We ran r²SCAN+rVV10 on Co_W–V_S complex in free-standing monolayer 2H-WS2 (remark: a lower bound, as the guest's own compounds aren't counted; not checked against measurements) and found that its zero-charge defect formation energy, tungsten-rich growth conditions, bulk hcp Co as reference phase is 4.04 eV and its zero-charge defect formation energy, sulfur-rich growth conditions, bulk hcp Co as reference phase is 2.77 eV.
We ran r²SCAN+rVV10 on interstitial Se inside the layer in free-standing monolayer WSe2 (2H) under 4% biaxial tension (remark: the same atoms are lower as another defect; not checked against measurements) and found that its E_form of the neutral state, Se-rich limit (μ_Se = bulk Se) is 3.96 eV, its neutral-state formation energy at the W-rich chemical potential limit is 4.71 eV and its neutral-state formation energy at the Se-rich chemical potential limit is 3.96 eV.
When Nb on Mo's site beside O on S's site in free-standing monolayer 2H-MoS2 is calculated with r²SCAN+rVV10 (remark: not checked against measurements), the formation energy when neutral (from bcc Nb, O2 gas, bcc Mo and α-S) is -2.04 eV.